[HSEsol] Au2TlPO4 (space group I-42m, tetragonal): calculated band gap = 1.8 eV
[DFT (PBEsol)] Ca4SbSe2Cl (space group I4/mmm, tetragonal): formation energy = -1.8 eV per atom